- orthorhombic SnSO4 [Pnma]: r2SCAN meta-GGA calculated direct gap Eg^dir 4.73 eV
- TeSe2 [C2]: r2SCAN meta-GGA calculated bandgap energy 1.04 eV
- Bi8In2RhIrTa4O28 [P1]: HSE06 hybrid DFT E_f -1.74 eV/atom
- orthorhombic TiMo2B4 [Immm], (015) face: r2SCAN meta-GGA specific surface energy 2.74 J m-2